amorphous SiO₂ film surface with an areal OH density of 4.1/nm², reaction [C4H7O2]* + HfCl4 → Cl* + [C4H7O2]HfCl3 at a full inhibitor layer of butanoic acid (bound by nPrCOOH + OH* → C4H7O2* + H2O; 3.4 per nm²), 1.45 nm² periodic slab, gas held at 10 Pa / transition-state theory on rev-vdW-DF2//r²SCAN+rVV10 (remark: not checked against measurements; an unconfirmed saddle; one patch of a glass that a learned potential made; the separated products may be too high; the slab has a lower form; with estimated vibrations) / log10 of the net rate per site in s⁻¹ at 150 °C, for this reaction in the absence of competing ones -5.2 / log10 of the net rate per site in s⁻¹ at 250 °C, for this reaction in the absence of competing ones -2.5 / log10 of the net rate per site in s⁻¹ at 350 °C, for this reaction in the absence of competing ones -2.2